DFT results

BiGeSbO6 (P312), (0001) surface plane | r2SCAN | surface energy σ: 0.77 J/m^2
Tb3Pd3Ga8 (Cmcm), (010) surface | r2SCAN | surface energy σ: 1.08 J/m^2